First-principles data

At the scalar-relativistic ωB97M-V level, an isolated S⁰–Kr⁰ atom pair (energy: CM frame, scattering: classical, potential: repulsive part, state: lowest found) (remark: not checked against measurements) shows a momentum-transfer cross section (at 100 eV) of 3.97 Å², a momentum-transfer cross section (at 300 eV) of 2.32 Å², a momentum-transfer cross section (at 1000 eV) of 1.11 Å² and a momentum-transfer cross section (at 3000 eV) of 0.524 Å².
According to PBEsol ΔSCF on r2SCAN+rVV10 geometries, a Hf atom (in C9H24HfN3; bonded to 3 N, and to Si of the surface) of the adsorbed product of the step Si-H* + Hf(NEtMe)4 → Si-Hf(NEtMe)3* + HNEtMe on H-terminated Si(111) (one H per top-layer Si atom) (θ = 0.87 nm⁻²) (remark: its lab check passed, but had no case like this; its calibration, in a metal, may not carry over; the product may have lower forms; less sure for a transition metal in a compound) has a core-level Hf 4f7/2 binding energy (from the vacuum level of the adsorbate-free surface, calibrated to one measured line) of 20.04 eV.
According to r2SCAN+rVV10, Sn(NMe2)4 adsorbed on β-Si3N4(0001) with 6.0 OH and 6.0 NH per nm² (undissociated, 0.67 molecules/nm²) (remark: not checked against measurements; the surface is metastable, as it has a lower form) has an adsorption energy (negative if bound) of -1.28 eV.
At the r2SCAN-D4//ωB97X-D3(BJ) level, the gas-phase ion-pair formation e⁻ + WO2(OH) → WO(OH)⁺ + O⁻ + e⁻ (remark: not checked against measurements) shows a thermochemical threshold energy at 0 K of 13.95 eV.
At the DD-r2SCAN level, the silver interstitial (Ag_{i}) in monoclinic HfO2 (No. 14) (minimum-energy configuration at every charge state) (remark: not checked against measurements) shows a lowest principal value of the elastic dipole (positive if it expands the crystal) (charge +1, Fermi level at the valence band top) of 8.2 eV, a middle principal value of the elastic dipole (positive if it expands the crystal) (charge +1, Fermi level at the valence band top) of 15.9 eV and a highest principal value of the elastic dipole (positive if it expands the crystal) (charge +1, Fermi level at the valence band top) of 19.3 eV.
According to rev-vdW-DF2//r2SCAN+rVV10, the reaction N-GaMe2* + H → N-GaMe(CH2)* + H2 (hydrogen abstraction by a radical; following N-H* + GaMe3 → N-GaMe2* + CH4; the grafted Ga is bonded to one N and one NH2 of the surface) on GaN(10-10) with Ga-NH2 and N-H surface groups, one on each top Ga and N atom (slab model with a 0.99 nm² lateral cell) (remark: not checked against measurements) has an adsorption energy before reaction (negative if bound) of -0.21 eV, a reaction energy (from the separated reactants to the separated products) of -0.26 eV, a reaction energy (from the separated reactants to the separated products, at the best site found) of -0.31 eV, a reaction energy (from the separated reactants to the adsorbed products, before desorption) of -0.32 eV and a desorption energy of the gaseous product of 0.05 eV.
According to r²SCAN, chlorine replacing fluorine (ClF) in tetragonal MgF2 has a distance from the Cl atom to its nearest neighbour, F (charge +2) of 1.65 Å, a displacement of the Cl atom from the lattice site (charge +2) of 0.86 Å, a distance from the Cl atom to its nearest neighbour, Mg (charge +1) of 2.35 Å and a displacement of the Cl atom from the lattice site (charge +1) of 0.09 Å.
According to LAK + Boltzmann transport with a constant mean free path, ScPtZn intermetallic (No. 63) (relaxed using the r2SCAN functional, a the shortest axis and b the longest) (remark: not checked against measurements) has a transverse orbital magnetoresistance Δρ/ρ (averaged over three axes, with field times mean free path at 100 T nm) of 1.4 %, a transverse orbital magnetoresistance Δρ/ρ (averaged over three axes, with field times mean free path at 1000 T nm) of 34 %, a longitudinal orbital magnetoresistance Δρ/ρ (averaged over three axes, with field times mean free path at 100 T nm) of 0.70 % and a longitudinal orbital magnetoresistance Δρ/ρ (averaged over three axes, with field times mean free path at 1000 T nm) of 18 %.